First-principles data

A vacancy of Si in 4H-SiC in P63mc (on the hexagonal site of Si, net spin 2 μB at charge 0 and 3 μB at charge -1, in a metastable form at charge 0) was studied in r2SCAN meta-GGA (remark: may be a broken-symmetry spin state), where its mass-weighted structural difference ΔQ = (Σ mi ΔR_i²)^½ between charge states 0 and -1 equals 0.60 amu^½ Å and its largest atom displacement on changing charge state, 0/-1 equals 0.05 Å. one Co atom on free-standing pristine monolayer 1T-TiS2 was studied in HSE06+rVV10 on r2SCAN+rVV10 geometries (remark: not checked against measurements), where its trans-sheet penetration energy barrier measured from the as-landed position equals 2.16 eV. dissociative electron capture by gaseous GeO(OH)₂ to form the GeO(OH)⁻ anion and neutral OH was studied in ωB97M-V//ωB97X-D3(BJ) (remark: not checked against measurements), where its thermodynamic threshold energy at 0 K equals 0.84 eV. the second intermediate in the aqueous cleavage of the B-O bond of B(OH)2-OSi(OH)3 (a cluster model of borosilicate glass) by HF with H3O⁺ (3 further explicit waters, etchant at 1 mol/L, its parts already together, associative path; at this point: adduct) was studied in B3LYP-D4/C-PCM, where its B-O bond distance (bond to the leaving group) equals 1.423 Å, its B–F distance to the incoming group equals 1.414 Å and its angle subtended at the central atom by the added group and the leaving group equals 113 deg. Within r2SCAN meta-GGA, oxygen diffusion along the (112̄1)[11̄00] symmetric tilt grain boundary in hexagonal close-packed ruthenium (remark: this method missed its lab check) is found to have a diffusion activation energy along [11̄00], including any defect formation of 0.97 eV, a diffusion activation energy along [112̄6̄], including any defect formation of 0.97 eV, an activation energy difference relative to bulk diffusion, along the easiest direction of -0.16 eV and a minimum Qgb plus segregation energy, relative to lattice diffusion of -0.77 eV. The reaction Si-O + HF → Si-F + H-O of one molecule with one Si-O bond in porous OSG (SiCOH) network of composition Si₂₇C₁₈O₄₅H₅₄ with three Si atoms for every two methyl groups (site selected as typical, Si–O distance 1.62 Å, first shell of 3 O and 1 C for the attacked Si and 2 Si for the leaving O, Si–O–Si = 139°) was studied in rev-vdW-DF2 on r2SCAN+rVV10 geometries (remark: the same calculation in r2SCAN+rVV10 missed its lab check on reaction energies; the glass is a bond-switching model), where its reaction energy relative to the gas-phase molecule and the pristine glass (negative = exothermic) equals -0.25 eV. Within LAK on r2SCAN geometries, a Ga atom (bonded to 4 O; 3.41 Å from the defect) at an O vacancy (charge +2; the missing O was bonded to 1 In, 1 Ga and 1 Zn; nearest metals In at 2.4 Å, Zn at 2.5 Å, Ga at 3.0 Å, Ga at 3.4 Å and Zn at 3.8 Å) in InGaZnO₄ (amorphous, low density, 4.75 g/cm³) (remark: such values missed their lab check; a learned potential made the glass; includes a lasting rearrangement of the glass) is found to have a ⁷¹Ga quadrupolar coupling constant C_Q of 27.8 MHz. tetragonal P42/nmc Hf₀.₅Zr₀.₅O₂ with Ge substituting 6.25% of the cations (on a (111) polar-phase template at -1% epitaxial strain, in its own energetically favored orientation, one Hf₁₅Zr₁₅Ge₂O₆₄ quasirandom configuration) was studied in DFT-LDA (remark: the same calculation in r2SCAN+rVV10 missed its lab check; the tetragonal cell is distorted, and is tetragonal only on average), where its tr(ε^S)/3 (static, relative) equals 34.6, its static relative permittivity perpendicular to the film plane, strain held fixed, 4-fold axis inclined about 55° to the normal equals 37.1, its lowest principal low-frequency permittivity at constant strain, electronic plus ionic equals 19.4, its intermediate principal static dielectric constant at constant strain equals 38.3 and its highest principal static k value at fixed strain equals 46.0. Within r2SCAN meta-GGA, a nitrogen–vacancy defect pair (N_O–V_O) in monoclinic Ga₂O₃ (charge -1, at a 4-fold site of O and a 3-fold site of O, C1 symmetry, local vibrational mode: the only one, mainly a stretch of Ga-N) (remark: may lie within the host's longitudinal optical band) is found to have a fraction of the mode's kinetic energy localized on the defect's N atom of 0.73, a fraction of the mode's kinetic energy on a nearby O atom of 0.14 and a squared amplitude of the normalized mass-weighted eigenvector on a Ga atom 1.86 Å from the defect N of 0.03. Within DD-PBE0 on HSE06 geometries, a zinc–zinc defect pair (Zn_Si–Zn_Si) in c-Si (charge +1, spin 1/2, about C2h symmetry, nucleus: Si with 3 Si at 2.34 to 2.36 Å and 1 Zn at 2.37 Å, with the most spin, mean of 2 alike) (remark: probably depends on the cell's size; sensitive to the k-mesh; the isotropic part lacks core polarization) is found to have a ²⁹Si isotropic hyperfine coupling constant of -26.2 MHz and an anisotropic HF interaction constant b for ²⁹Si (defined by A∥ = a + 2b) of -13.0 MHz. Within PBEsol on r2SCAN geometries, Te_As at the (111) CTB in cubic indium arsenide InAs in #216 (rotation twin, q = +1) (remark: not checked against measurements) is found to have a dopant segregation energy at the site closest to the fault plane, taken from the side of the polar fault with the lower dopant energy, negative values meaning segregation is favored of -0.015 eV. SiGe (F-43m) with Sb replacing 3.12% of the Ge atoms (7.3×10²⁰ cm⁻³) (periodically doped ordered alloy, neutral impurities, r2SCAN cell parameters from before doping, excluding SOC) was studied in TASK on r2SCAN geometries (remark: the same calculation in HSE06 missed its lab check), where its optical mass for the same number of electrons added to the frozen bands of the undoped host equals 0.353 mₑ and its unscreened Drude plasma frequency of the pure host with equivalent rigid-band electron doping equals 1.69 eV. Within B2GP-PLYP-D3(BJ)//ωB97X-D3(BJ), the gas-phase dissociative ionization e⁻ + SnCl(NMe2) → Sn(NMe2)⁺ + Cl + 2 e⁻ (remark: not checked against measurements) is found to have a thermodynamic threshold energy at 0 K of 10.36 eV. Within harmonic transition-state theory on RPBE//rev-vdW-DF2, the bond scission of adsorbed SiCl₃N(CH₃)₂ that gives N(CH₃)₂* and SiCl₃* on the Si-terminated (111) surface of CoSi₂ (remark: only an estimate, as no saddle converged; the reactant is unbound in this method, so this means little) is found to have a log10 of the rate constant of the forward reaction in s⁻¹ at 200 °C of -6.3, a log10 of the rate constant of the forward reaction in s⁻¹ at 300 °C of -3.2 and a log10 of the rate constant of the forward reaction in s⁻¹ at 400 °C of -1.0. A surface Hf atom (bonded to 6 O, and to N of the adsorbate; 3.2 Å below the adsorbate-free surface's top heavy atom) beside intact adsorbed NEt3 on a-HfO₂ with OH coverage of 6.7 nm⁻² (at a coverage of 0.84/nm²) was studied in PBEsol ΔSCF on r2SCAN+rVV10 geometries (remark: its lab check passed, but had no case like this; one small patch, and a learned potential made the glass; its calibration, in a metal, may not carry over; less sure for a transition metal in a compound), where its Hf 4f7/2 binding energy (referenced to the vacuum level of the adsorbate-free surface, calibrated to one measured line) equals 20.42 eV. Within r2SCAN+rVV10, wurtzite GaN with Ca on 12.5% of the cation sites and Si on 12.5% of the cation sites (stress-free, one quasi-random Ga36Ca6Si6N48 cell) (remark: not checked against measurements) is found to have a square of the thickness-mode electromechanical coupling factor kt of 2.3 %. A recoiling Ge atom in Ge in Fd-3m (bonded to 4 Ge, 144-atom cell at 0 K, kicked about 3° off [111], 3° from pointing at a bonded neighbour, on a line that passes 0.1 Å from the Ge atom 2.5 Å ahead) was studied in r2SCAN molecular dynamics (remark: not checked against measurements; from the kinematics of one head-on collision with a free atom), where its minimum xenon ion kinetic energy to reach the recoil threshold for any stable defect equals 12.4 eV and its minimum electron kinetic energy to reach the recoil threshold for any residual lattice damage equals 293 keV. gaseous HfF4(NMe3) (name: tetrafluoro(trimethylamine)hafnium) was studied in ωB97M-V//ωB97X-D3(BJ), where its N 2p character of the orbital vacated on vertical ionization equals 55 %, its H 1s character of the orbital vacated on vertical ionization equals 20 %, its C 2p character of the orbital vacated on vertical ionization equals 10 %, its F 2p character of the orbital vacated on vertical ionization equals 6 % and its root-mean-square radius of the orbital emptied on vertical ionisation equals 1.8 Å. The reaction Mg-O + H2O → Mg-OH + H-O of one molecule with one Mg-O bond in MgAl₂O₄ with an amorphous structure (for cleavage of one typical Mg–O bond of length 2.08 Å, Mg center bound to 5 O, departing O bound to 1 Al and 3 Mg, angles at O of 89°, 109° and 128° to the bond) was studied in transition-state theory on r2SCAN+rVV10 (remark: not checked against measurements; a learned potential made the glass; other bonds change too; the search is unsure in glasses with a metal; no tunnelling or back reaction), where its log10 per-bond rate (s⁻¹, equilibrated with 1 bar of gas, 400 °C) equals -4.6 and its log10 per-bond rate (s⁻¹, equilibrated with 1 bar of gas, 900 °C) equals -0.8. Within r2SCAN-D4/SMD//B3LYP-D4, Si–Si bond breaking by HF attack on SiH₂(SiH₃)-SiH₃ in water (cluster model for Si) (explicit solvation by 3 further H2O, 1 mol dm⁻³ etchant, associative mechanism as an alternative to the lowest route found) (remark: this method missed its lab check) is found to have a largest free energy barrier at 25 °C measured from the reactants or any preceding minimum of 104.9 kJ mol⁻¹. the CH₃CHNCH₃ adsorbate on Cu(111) was studied in rev-vdW-DF2, where its d_min(N–Cu), adsorbate N to surface Cu equals 2.09 Å, its length of the C–C bond in the adsorbed state equals 1.48 Å and its d_max(C-N) within the adsorbate equals 1.47 Å. Within r2SCAN+rVV10 on rescaled r2SCAN geometries, diffusion of interstitial nitrogen in orthorhombic iridium silicide IrSi in #62 (remark: not checked against measurements; reaching this path from the most stable site may cost more) is found to have a classical energy barrier to three-dimensional migration (no ZPE) of 1.60 eV and a ZPE-corrected 3D migration barrier (ZPE from r2SCAN) of 1.56 eV. One CO molecule in organosilicate glass (SiCOH) with one methyl group to three Si (modelled as Si30C10O55H30) (at one cell's bottleneck, centred 1.69 Å from the nearest atom of the undisturbed glass, closest contact O to H 2.41 Å) was studied in rev-vdW-DF2 on r2SCAN+rVV10 geometries (remark: not checked against measurements; the glass is a bond-switching model), where its permeation barrier (highest point on the lowest-barrier path through the glass, relative to the free gas) equals 0.48 eV. Within r2SCAN ΔSCF on r2SCAN+rVV10 geometries, a Cl atom (bonded to 3 Rh of the surface; one of 2 alike) of reacted Cl2 (split into 2 × Cl (on Rh)) on bare Rh(111) (coverage 1.01 per nm²) (remark: not checked against measurements; other products may be lower) is found to have a Cl 2p3/2 binding energy shift relative to Cl bonded to Cl in gas-phase Cl₂, after adding the work function of the adsorbate-free surface of -4.22 eV, a Cl 2p3/2 core-level shift in the initial-state approximation (referenced to Cl bonded to Cl in gas-phase Cl₂, with the pre-adsorption work function added) of -0.19 eV and a final-state contribution to the Cl 2p3/2 core-level shift relative to Cl bonded to Cl in gas-phase Cl₂ after adding the work function of the adsorbate-free surface of -4.03 eV.